Computed values

crystal & symmetry & method & result \\
\hline
sodium barium iron hydride NaBaFeH$_{7}$ & Pmn2$_{1}$ & DFT (PBEsol) & mean atomic volume 11.1 Å³/atom \\
aluminum vanadium oxide AlVO$_{4}$ & I4$_{1}$/a & r2SCAN meta-GGA & heat of formation -2.67 eV/atom \\